Computed values

LAK on r2SCAN geometries predicts that an O atom (bonded to 2 Ga and 1 Zn; 3.10 Å from the defect) at interstitial H (charge -1; as H on metal; nearest metals In at 1.7 Å, Zn at 3.0 Å, Ga at 3.2 Å, Zn at 3.4 Å and Zn at 3.5 Å) in amorphous InGaZnO4 (cooled at 270 K/ps) (remark: such values missed their lab check; a learned potential made the glass; usually not the lowest form at this charge) has a quadrupole coupling C_Q of ¹⁷O of 5.03 MHz.